Ca5MgSe6 (calcium magnesium selenide) in C2/m, No. 12 / r2SCAN+rVV10 and r2SCAN / strongest infrared line 190 cm-1 / strongest infrared line's intensity 749 km/mol / total infrared intensity 3935 km/mol / highest polar longitudinal frequency 279 cm-1
Sc2O2(SeO3) in P2_1/c, No. 14 / r²SCAN / vibrational free energy (50 K) 69 meV/atom / vibrational free energy (100 K) 68 meV/atom / vibrational free energy (200 K) 60 meV/atom / vibrational free energy (298 K) 44 meV/atom / vibrational free energy (600 K) -39 meV/atom / vibrational free energy (1000 K) -204 meV/atom
Cd2OS in Cmc21, holes / HSE06 + SOC / Seebeck coefficient at 600 K (doping 1e+18 per cm³) 702 μV/K / Seebeck coefficient at 600 K (doping 1e+19 per cm³) 504 μV/K / Seebeck coefficient at 600 K (doping 1e+20 per cm³) 307 μV/K / Seebeck coefficient at 600 K (doping 1e+21 per cm³) 117 μV/K
HfTi2O6 (hafnium titanium oxide) in C2/m, No. 12 / r²SCAN (remark: has imaginary modes) / electronic permittivity 5.36 / refractive index 2.31 / birefringence 0.151 / reflectance below the gap 0.157 / electronic polarisability 14.6 Å³ per formula unit / highest polar longitudinal frequency 875 cm-1